DFT results

Formula, Space group, Functional, Result
Eu2P2Zn, Cmc21, DFT-r2SCAN, P 3p-band center vs. EF (occupied states) -3.08 eV
GaSb2Zn, I-42d, r²SCAN+rVV10, Sb 5s-band center vs. EF (occupied states) -8.93 eV; number of electrons in occupied 5p states per Sb atom 3.7; Sb 5p-band center vs. EF (occupied states) -2.17 eV
As4BiY6, Cmcm, r²SCAN+rVV10, As 4s-band center vs. EF (occupied states) -11.07 eV; number of electrons in occupied 4p states per As atom 3.9; As 4p-band center vs. EF (occupied states) -3.03 eV
C2Hf4Sb, Cmcm, DFT-r2SCAN, Sb 5p-band center vs. EF (occupied states) -4.14 eV
Yb2Mn12P7, P-6, DFT-r2SCAN, P 3p-band center vs. EF (occupied states) -4.70 eV
Bi6La3Mg2, C2/m, r²SCAN+rVV10, Bi 6p-band center vs. EF (occupied states) -2.45 eV
MnS4ZnZr, Imma, DFT-r2SCAN, S 3p-band center vs. EF (occupied states) -3.37 eV
Th4Sb2AsP, P2/m, r²SCAN+rVV10, Sb 5p-band center vs. EF (occupied states) -2.69 eV; number of electrons in occupied 4s states per As atom 1.4; As 4s-band center vs. EF (occupied states) -11.19 eV; number of electrons in occupied 4p states per As atom 3.6; As 4p-band center vs. EF (occupied states) -3.35 eV; number of electrons in occupied 3p states per P atom 3.6
AuSn4Te5, I4/mmm, r²SCAN+rVV10, Te 5s-band center vs. EF (occupied states) -11.59 eV; number of electrons in occupied 5p states per Te atom 4.3; Te 5p-band center vs. EF (occupied states) -3.18 eV
AlS2Sn, P3m1, r²SCAN+rVV10, S 3p-band center vs. EF (occupied states) -2.78 eV
Tl4SeS2, Cmcm, r²SCAN+rVV10, S 3p-band center vs. EF (occupied states) -2.72 eV
BaCeI4, C2/c, r²SCAN+U, I 5p-band center vs. EF (occupied states) -4.60 eV
LaYC, Pmmn, r²SCAN+rVV10, C 2p-band center vs. EF (occupied states) -1.89 eV
Ba4NbAs4, P42/nmc, r²SCAN+rVV10, As 4p-band center vs. EF (occupied states) -2.61 eV
As2AuGe, I-42d, DFT-r2SCAN, As 4s-band center vs. EF (occupied states) -11.19 eV; number of electrons in occupied 4p states per As atom 3.5; As 4p-band center vs. EF (occupied states) -3.52 eV
KNiUTe3, Cmcm, r²SCAN+rVV10, U 5f-band center vs. EF (occupied states) -0.59 eV; number of electrons in occupied 5s states per Te atom 1.7; Te 5s-band center vs. EF (occupied states) -10.94 eV; number of electrons in occupied 5p states per Te atom 4.5; Te 5p-band center vs. EF (occupied states) -2.61 eV